Computed values

Crystal  System  Functional  Remark  Result
polar orthorhombic (Pca21) HfO2 with Mg on 3.12% of the cation sites and Nb on 6.25% of the cation sites  stress-free, one quasi-random Hf29Nb2MgO64 cell  r²SCAN  -  mean static relative permittivity at constant strain 22.7; clamped static relative permittivity along a (long axis) 20.0; static relative permittivity εr along the b axis at constant strain 25.0; static relative permittivity εr along the polar c-axis at constant strain 23.2
GaN(10-10), clean surface  band of the Hf-N stretch of N bonded to two C and Hf (mixed with the rock of CH3 bonded to N; one mode per cell) at the reacting site after the step Hf(NMe2)4 → Hf(NMe2)3* + NMe2*, 1.0 nm² cell  rev-vdW-DF2  the product may have lower forms  harm. freq. 500 1/cm